formula, symmetry, system, theory, remark, magnetic moment [Bohr magnetons per atom], observed
Cu₂CoMnO₄, I4̄m2, -, LDA+U, -, 0.92, -
PdCoNi2, F-43m, -, revPBE, -, 0.87, -
SbFe₃F₁₂, Im3̄m, -, r2SCAN, -, 0.31, -
VNb₂TaO₈, P2/m, -1.5% equibiaxial strain in (100), r2SCAN, -, 0.22, -
BaSr2V3O9, C2221, -, r2SCAN, -, 0.20, -
ZnCoGaO₄, Imma, -, PBE+U, -, 0.00, -
KVW₂O₈, Imma, -, r2SCAN, -, 0.00, -
W2CoAl5, P4/mmm, +1% uniaxial strain along [100], PBEsol, -, 0.20, -
GdPd2C2, Fddd, -, PBE+U, -, 1.43, -
PdNi₉Al₂, P4/mmm, -, rSCAN, -, 0.33, -
FeF₂, P4₂/mnm, -, LDA, not the ground state, 1.33, "FeF2 (amorphous): saturation moment per atom 1.3 μB (film, approximate; saturated at high field, below 21 K, magnetization)"
Rb₃Fe₂ZnF₉, P6₃/mmc, -, PBE+U, -, 0.53, -
Co₃Pd, C2/m, "spin-polarized, FM", RPBE, -, 1.38, -
Co₂Ir, I4/mmm, -, LDA, not the ground state, 1.09, -
Fe₃Co₅, Pmm2, -, TPSS, -, 2.00, -
BaMnSb₂, I4/mmm, +5.4% [110]/[001] shear strain, vdW-DF-cx, not the ground state, 1.03, -